{"formula": "amorphous InZnO_x (In/Zn = 1/3)", "case": "In atom (neighbours O at 2.07, 2.11, 2.11, 2.14 and 2.44 Å; nearest metal Zn at 2.93 Å; 4.7 Å from the defect) at an O vacancy (charge +1; the missing O was bonded to 2 In and 1 Zn; nearest metals Zn at 1.8 Å, In at 2.2 Å, In at 2.3 Å, Zn at 3.2 Å and Zn at 3.3 Å)", "xc": "HSE06 on r2SCAN geometries", "remark": "not checked against measurements; a learned potential made the glass; it may ionize in a larger cell; this method's Ga and In couplings were 30 to 70% too small in two measured radicals; the isotropic part lacks core polarization; this form is never the stable one in HSE06", "isotropic ¹¹⁵In hyperfine coupling [MHz]": 186, "principal ¹¹⁵In hyperfine value (smallest in size) [MHz]": 182, "principal ¹¹⁵In hyperfine value (middle in size) [MHz]": 182, "principal ¹¹⁵In hyperfine value (largest in size) [MHz]": 195}
{"formula": "Al(C2H5)2(acac) fragment on mixed-terminated (Al/Co) CoAl(110)", "case": "acac: acetylacetonate", "xc": "detailed balance with unit sticking on optB88-vdW//rev-vdW-DF2", "remark": "the same calculation in rev-vdW-DF2 missed its lab check on binding energies; the program warned about an electronic state", "log10 of the desorption rate constant in s⁻¹ (200 °C)": 0.6, "log10 of the desorption rate constant in s⁻¹ (300 °C)": 4.2, "log10 of the desorption rate constant in s⁻¹ (400 °C)": 6.7}
{"formula": "the aqueous cleavage of the Si-N bond of Si(NH2)2(OH)-N(SiH3)2 (a cluster model of silicon nitride) by water (helped by H3PO4)", "case": "3 further explicit waters, etchant at 1 mol/L, associative path", "xc": "r2SCAN-D4/SMD//B3LYP-D4", "remark": "this method missed its lab check", "Gibbs energy of the seventh intermediate relative to the separated reactants (adduct, 25 °C) [kJ/mol]": -15.9, "Gibbs energy of the eighth transition state relative to the separated reactants (H transfer, 25 °C) [kJ/mol]": -2.0, "Gibbs energy of the eighth intermediate relative to the separated reactants (adduct, 25 °C) [kJ/mol]": -35.3, "Gibbs energy of the ninth transition state relative to the separated reactants (Si-N breaks, 25 °C) [kJ/mol]": -26.1, "Gibbs energy of the product complex relative to the separated reactants (25 °C) [kJ/mol]": -84.5}
{"formula": "2H-MoS2", "case": "Li_i center", "xc": "DD-RSH-CAM", "remark": "a lower state may be missing; this method missed its lab check", "highest stable charge [e]": 1, "lowest stable charge [e]": 0.00}
{"formula": "InAs (F-43m) with Mg on 6.25% of the In sites (1.1×10²¹ cm⁻³)", "case": "periodic array of neutral dopants, at the undoped r2SCAN+rVV10 lattice, no spin-orbit coupling", "xc": "TASK on r2SCAN geometries", "remark": "not checked against measurements", "Fermi level below the valence band edge (undoped host with as many holes in rigid bands) [eV]": 0.292, "density of states at the Fermi level (undoped host with as many holes in rigid bands) [per eV per cm³]": 6.1e+21}
{"formula": "aqueous Si–H oxidation of SiH3-H with H2O2 as the oxidant", "case": "3 extra explicit waters, c(etchant) = 1 mol/L, oxidation in one step", "xc": "LC-ωPBE-D3(BJ)/SMD//B3LYP-D4", "remark": "this method missed its lab check", "Gibbs energy barrier at 25 °C (largest rise from the reactants or any minimum reached first) [kJ/mol]": 159.8, "log10 of the Eyring rate per bond in s⁻¹ (25 °C, 1 mol/L of etchant)": -15.2}
{"formula": "Ge–H bond cleavage in the germanium cluster model Ge(GeH3)F2-H by HF2⁻ in aqueous solution", "case": "3 extra explicit H2O, [etchant] = 1 M, associative alternative to the lowest pathway found", "xc": "r2SCAN-D4/SMD//B3LYP-D4", "remark": "this method missed its lab check; rough, as a constrained structure stands in for a saddle; ωB97M-V's barriers for Ge and SiGe are far above those from measured etch rates", "Gibbs energy barrier at 25 °C (largest rise from the reactants or any minimum reached first) [kJ/mol]": 98.7}
{"formula": "oxygen vacancy in amorphous In–Ga–Zn–O (In:Ga:Zn = 3:2:1)", "case": "sample #7 (174 atoms), Fermi level at the CBM, relative to ½O2", "xc": "DD-PBE0", "remark": "a learned potential made the glass; not checked against measurements", "formation energy at the most stable site (charge +2) [eV]": 2.99, "formation energy at the most stable site (charge 0) [eV]": 2.49}
{"formula": "clean ruthenium (0001) surface", "case": "reaction RuO4 → RuO3* + O* at a full inhibitor layer of (dimethylamino)trimethylsilane (bound by SiMe3(NMe2) → SiC5H14N* + ½ H2; 1.9 per nm²), 1.57 nm² surface unit cell, gas-phase pressure of 10 Pa", "xc": "transition-state theory on rev-vdW-DF2//r2SCAN+rVV10", "remark": "not checked against measurements; from a constrained structure, not a true saddle; the inhibitors move aside, over an unknown barrier; with estimated vibrations", "log10 of the reaction probability per collision (250 °C)": 0.0}
{"formula": "α-AlF3(11-20)", "case": "reaction Al* + 3 F* + 2 CH4(g) → Al vacancy + AlF(CH3)2(g) + 2 HF(g) at a top Al atom (originally bonded to 5 F), surface area of 1.39 nm² per cell", "xc": "rev-vdW-DF2//r2SCAN+rVV10", "remark": "r2SCAN+rVV10 missed its lab check on which materials etch", "overall reaction energy per atom removed [eV]": 7.15}
{"formula": "gas-phase dissociative electron attachment e⁻ + BH2(NEtMe) → BH(NEtMe) + H⁻", "xc": "ωB97M-V//ωB97X-D3(BJ)", "remark": "not checked against measurements", "thermochemical threshold energy at 0 K [eV]": 3.81}
{"formula": "amorphous In-Ga-Zn oxide (In:Ga:Zn = 1:2:1)", "case": "Zn atom (bonded to 5 O; 3.62 Å from the defect) at an O vacancy holding one H (charge -1; as H on metal; the missing O was bonded to 1 In, 2 Ga and 1 Zn; nearest metals Ga at 1.8 Å, In at 2.0 Å, In at 2.2 Å, Zn at 2.5 Å and In at 3.2 Å)", "xc": "HSE06 on r2SCAN geometries", "remark": "such values missed their lab check; a learned potential made the glass; the structure isn't a minimum in HSE06; metals trap two of the electrons, and in HSE06 such forms are almost never as stable as charge +1", "quadrupole coupling C_Q of ⁶⁷Zn [MHz]": 18.9}
{"formula": "β-Ga2O3 film (C2/m phase, (-201) orientation, free-standing, 6 cation layers)", "case": "orientation referred to a 12.2 Å × 3.0 Å × 5.8 Å cell, 2×1 periodic cell, after adsorption of 4 H2O per 45 Å² on each face", "xc": "r2SCAN+rVV10", "remark": "not checked against measurements", "mean bond length in cation layer 1 (counted from the surface, mean of both faces) [Å]": 1.927, "mean bond length in cation layer 2 (counted from the surface, mean of both faces) [Å]": 1.925, "mean bond length in cation layer 3 (counted from the surface, mean of both faces) [Å]": 1.931}
{"formula": "clean copper (111) surface", "case": "full inhibitor layer of butyltrihydroxysilane (bound by Si(nBu)(OH)3 → SiC4H11O3* + ½ H2), 1.48 nm² periodic slab, molecular surface concentration 5.4 nm⁻²", "xc": "r2SCAN+rVV10", "remark": "some protons have moved", "fraction of the surface covered by the molecules' van der Waals spheres": 1, "diameter of the widest opening [Å]": 0.0, "mean height of the molecules' top atoms above the surface [Å]": 8.9}
{"formula": "O segregant at the N-terminated Ir(111)/TiN(111) coincidence interface", "case": "one solute atom per 1.02 nm², with TiN strained 0.8% and 0.8% to fit a 16:13 surface-cell match at 13.9° rotation", "xc": "RPBE", "remark": "the same calculation in r2SCAN missed its lab check; an idealized interface, with no sites tried inside the TiN", "Rice-Wang change in the work of separation per solute atom (negative if embrittling) (solute on the TiN fracture surface) [eV]": -0.99}
{"formula": "an isolated pair of neutral Cl and Cu atoms", "case": "lowest electronic state found, relative to the separate atoms", "xc": "scalar-relativistic ωB97M-V", "remark": "not checked against measurements", "interaction energy (0.2 Å apart) [eV]": 9318.8, "interaction energy (0.25 Å apart) [eV]": 5811.5, "interaction energy (0.3 Å apart) [eV]": 3759.6, "interaction energy (0.35 Å apart) [eV]": 2518.2, "interaction energy (0.4 Å apart) [eV]": 1755.8, "interaction energy (0.45 Å apart) [eV]": 1272.6}
{"formula": "NH2(ads) on O-precovered Ir(111) with an O areal density of 7.8 × 10^14 cm⁻²", "case": "in-plane cell area 1.03 nm²", "xc": "rev-vdW-DF2", "net Bader charge on the adsorbate [e]": -0.15, "work function change on adsorption [eV]": -0.50, "highest harmonic wavenumber of the adsorbate [cm-1]": 3430}
{"formula": "the gas-phase reaction ZrCpF3 → ZrCpF2 + F", "xc": "r2SCAN-D4//PBE0-D3(BJ)", "remark": "not checked against measurements", "bond dissociation enthalpy at 298 K [kJ/mol]": 626.0}
{"formula": "amorphous In-Ga oxide (In:Ga = 1:1)", "case": "Ga atom (bonded to 6 O; to 5 O without the defect; 2.58 Å from the defect) at interstitial H (charge -1; as a hydroxyl; nearest metals Ga at 2.4 Å, Ga at 2.4 Å, Ga at 2.6 Å, In at 2.9 Å and In at 3.1 Å)", "xc": "r2SCAN", "remark": "such values missed their lab check; a learned potential made the glass; it may ionize in a larger cell; metals trap two of the electrons, and in HSE06 such forms are almost never as stable as charge +1; includes a lasting rearrangement of the glass", "quadrupole coupling C_Q of ⁷¹Ga [MHz]": -4.1, "field-gradient asymmetry η": 0.24}
{"formula": "NH2/NH-terminated amorphous Si3N4 (4.3 NH2/nm², 4.3 NH/nm²)", "case": "(dimethylamino)dimethyl(octyl)silane adsorbed, 2.33 nm² surface unit cell, gas-phase pressure of 10 Pa", "xc": "transition-state theory on r2SCAN+rVV10", "remark": "not checked against measurements; one patch of a glass that a learned potential made; the slab has a lower form", "log10 of the equilibrium fractional coverage by the intact molecule, ignoring reactions (250 °C)": -6.4}
{"formula": "free-standing rock-salt (Fm-3m) MgO(100) slab with 7 cation layers", "case": "3×3 cell, bare, doped with 1 Ca for Mg per 79 Å² cell, dopants in the outermost cation layer", "xc": "r2SCAN+rVV10", "remark": "not checked against measurements", "solution energy (taking up rock-salt CaO and giving off rock-salt MgO) [eV per Ca]": 0.014, "change on doping in the vacuum-level step (face near the dopants minus far face) [eV]": -0.40}
{"formula": "the gas-phase protolysis SiH3N(CH3)2 + CH3OH → SiH2(N(CH3)2)(OCH3) + H2", "xc": "r2SCAN-D4//ωB97X-D3(BJ)", "remark": "the same calculation in ωB97M-V missed its lab check on activation energies", "activation enthalpy at 298 K (from separated reactants, singlet path) [kJ/mol]": 94.6}
{"formula": "O-site F in amorphous Ga-Zn mixed oxide ([Ga]:[Zn] = 1:2)", "case": "charge state +1, F⁻ ion bound to Ga (1.92 Å), Zn (2.20 Å) and Zn (2.21 Å)", "xc": "r2SCAN", "remark": "a learned potential made the glass", "highest harmonic wavenumber of the defect's atoms, with the host held [cm-1]": 422, "Bader charge of that F [e]": -0.79}
{"formula": "Ba-substituted polar orthorhombic Hf0.5Zr0.5O2 with Ba on 3.12% of cation sites and 1.56% of the O sites vacant to compensate it", "case": "(111) film, ε_xx = ε_yy = -2%, single SQS cell (Zr16Hf15BaO63)", "xc": "r2SCAN", "remark": "not checked against measurements", "mean static permittivity (at fixed strain)": 22.9, "static permittivity normal to the film (at fixed strain)": 24.5, "mean optical permittivity": 4.87, "static permittivity along the long axis a (at fixed strain)": 20.0, "static permittivity along b (at fixed strain)": 23.6, "static permittivity along the polar axis c (at fixed strain)": 25.2}